Calculated properties

compound  space group  system  theory  result
HfZrS2Se2  P3m1  As substituting for S (next to 3 Zr), 1 in 8  DFT-HSE06  theoretical largest gap near E$_{F}$ 0.620 eV; theoretical E$_{gap}$ (HOMO-LUMO) 0.000 eV
monoclinic HfZrTiN$_{3}$  C2, monoclinic  -  DFT-PBEsol  density of electronic states g(E) within roughly 0.4 eV on either side of the Fermi level 0.391 states/eV per atom